We ran PBE0-D3(BJ)//ωB97X-D3(BJ) on the gas-phase dissociative electron attachment e⁻ + CoCp(C2H4) → CoCp⁻ + C2H4 (remark: not checked against measurements; a structure keeps a stray imaginary mode) and found that its thermochemical threshold E_th(0 K) is 1.09 eV.

When the reaction [C4H9S]* + MoCp2H2 → H* + [C4H9S]MoH(C5H5)2 (MoCp2H2 = bis(cyclopentadienyl)dihydridomolybdenum) at a full inhibitor layer of butanethiol (bound by BuSH → C4H9S* + ½ H2; 5.6 per nm²), less one molecule per cell, on clean TiN(100) (1.78 nm² cell, gas at 10 Pa) is calculated with transition-state theory on rev-vdW-DF2//r2SCAN+rVV10 (remark: not checked against measurements; a higher saddle may lie on the way; from a constrained structure, not a true saddle; other bonds change too; the reference layer relaxed to a lower form; with estimated vibrations), the common logarithm of the rate coefficient for the reverse process (per second) at 250 °C is 2.2.